Calculated properties

Within DFT-LDA, Ti<sub>2</sub>CoIrGe<sub>2</sub> (space group Pmc2<sub>1</sub>, no. 26) (remark: doubtful: it includes the strain energy of another functional's geometry) is found to have a formation energy of -0.72 eV/atom.